First-principles data

| formula | case | method | remark | shortest nonbonded distance from adsorbate H to surface Al [Å] | largest change in Co-Co bond length on adsorption [Å] |
|---|---|---|---|---|---|
| dicobalt hexacarbonyl tert-butylacetylene adsorbed on bare Al(111) | coverage 0.91 per nm², intact | r2SCAN+rVV10 | at best metastable, as a reacted form is lower in r2SCAN+rVV10 | 2.77 | 0.013 |